Simulation summary

Formula & Case & Functional & Remark & Thermodynamic threshold (T = 0 K) [eV] \\
\hline
gas-phase Ir(CO)2⁺ production via e⁻ + Ir(CO)2(NO) → Ir(CO)2⁺ + NO + 2e⁻ & - & B2GP-PLYP-D3(BJ)//ωB97X-D3(BJ) & not checked against measurements; a ground state's spin is unsure & 10.81 \\
the gas-phase dissociative ionization e⁻ + BH3(AsH3) → BH3 + AsH3⁺ + 2 e⁻ & - & CCSD(T)//ωB97X-D3(BJ) & not checked against measurements & 10.30 \\
dissociative electron ionisation of an isolated YHCl2 molecule giving neutral YCl2, H⁺ and 2 outgoing electrons & - & ωB97M-V//ωB97X-D3(BJ) & not checked against measurements & 16.53 \\
gas-phase ion-pair formation e⁻ + BMe2(OCH2CF3) → BMe2⁺ + OCH2CF3⁻ + e⁻ & - & ωB97M-V//ωB97X-D3(BJ) & not checked against measurements & 9.35 \\
gas-phase dissociative electron attachment e⁻ + Mo(iPrCp)H2 → MoH2 + iPrCp⁻ & - & r2SCAN-D4//ωB97X-D3(BJ) & not checked against measurements & 1.59 \\
polar dissociation of an isolated AlCl3(PH3) molecule to AlCl2(PH3)⁺ and Cl⁻ by electron impact & - & PBE0-D3(BJ)//ωB97X-D3(BJ) & not checked against measurements & 7.90 \\
reaction AsH2(SH)(g) + e⁻ → AsH(SH)⁻(g) + H(g) & - & ωB97M-V//ωB97X-D3(BJ) & not checked against measurements & 1.50 \\
the gas-phase dissociative ionization e⁻ + Ti(SiH3)Cl3 → Ti(SiH3)Cl2⁺ (rearranged) + Cl + 2 e⁻ & - & B2GP-PLYP-D3(BJ)//ωB97X-D3(BJ) & not checked against measurements & 12.18 \\
gas-phase dissociative electron attachment e⁻ + TiCp(OMe)3 → TiCp(OMe)2⁻ + OCH3 & - & r2SCAN-D4//ωB97X-D3(BJ) & not checked against measurements; a ground state's spin is unsure & 3.73 \\
gas-phase dissociative ionization e⁻ + n-C3F7OCF=CF2 → n-C3F7 + CF2CFO⁺ + 2 e⁻ & parent molecule: perfluoro(propyl vinyl ether) & r2SCAN-D4//ωB97X-D3(BJ) & - & 11.45 \\
gas-phase ion-pair formation e⁻ + BH2(OEt) → BH2⁻ + OEt⁺ (rearranged) + e⁻ & - & B2GP-PLYP-D3(BJ)//ωB97X-D3(BJ) & not checked against measurements; a ground state's spin is unsure & 12.09 \\
fragmentation of gaseous ZrCl3(NC4H8) into ZrCl3 and NC4H8⁻ upon electron capture & ligand: pyrrolidino & ωB97M-V//ωB97X-D3(BJ) & not checked against measurements & 3.29 \\
the gas-phase dissociative electron attachment e⁻ + Rh(EtCp)(C2H4) → Rh(EtCp)⁻ + C2H4 & - & ωB97M-V//ωB97X-D3(BJ) & not checked against measurements & 1.24 \\
gas-phase dissociative electron attachment e⁻ + AlMe(OH) → Al(OH) + CH3⁻ & - & r2SCAN-D4//ωB97X-D3(BJ) & not checked against measurements & 1.66 \\
gas-phase dissociative electron attachment e⁻ + MoCp(OH)2 → MoCp(OH) + OH⁻ & - & B2GP-PLYP-D3(BJ)//ωB97X-D3(BJ) & not checked against measurements; a ground state's spin is unsure & 1.90 \\
dissociative (e,2e) ionization of gas-phase NSi2H6 to SiH3⁺ and neutral SiH3N & parent molecule: disilylaminyl radical & CCSD(T)//ωB97X-D3(BJ) & not checked against measurements & 12.11 \\
gas-phase dissociative ionization e⁻ + BBr3(PMe3) → BBr2(PMe3) + Br⁺ + 2 e⁻ & - & ωB97M-V//ωB97X-D3(BJ) & not checked against measurements & 15.62 \\
gas-phase ion-pair formation e⁻ + BCl2(NHtBu) → BCl2⁻ + NHtBu⁺ (rearranged) + e⁻ & - & B2GP-PLYP-D3(BJ)//ωB97X-D3(BJ) & not checked against measurements & 9.23 \\
reaction IrO2I2(g) + e⁻ → IrOI2⁻(g) + O(g) & - & CCSD(T)//ωB97X-D3(BJ) & not checked against measurements; a large triples correction & 0.63 \\
gas-phase dissociative ionization e⁻ + SiF3(dmp) → SiF3⁺ + dmp + 2 e⁻ & dmp: 3-dimethylaminopropyl & ωB97M-V//ωB97X-D3(BJ) & not checked against measurements & 13.50 \\
gas-phase dissociative electron attachment e⁻ + AgMe → Ag + CH3⁻ & - & CCSD(T)//ωB97X-D3(BJ) & not checked against measurements & 1.80 \\
Al⁺ + O2CH⁻ ion-pair channel in electron collisions with gas-phase Al(O2CH) & - & CCSD(T)//ωB97X-D3(BJ) & not checked against measurements & 7.90 \\
the gas-phase dissociative electron attachment e⁻ + SiH(OH)3 → SiH(OH)2 + OH⁻ & - & ωB97M-V//ωB97X-D3(BJ) & not checked against measurements & 4.11 \\
the gas-phase dissociative electron attachment e⁻ + TiCl3(OEt) → TiCl2(OEt)⁻ + Cl & - & PBE0-D3(BJ)//ωB97X-D3(BJ) & not checked against measurements & 2.67 \\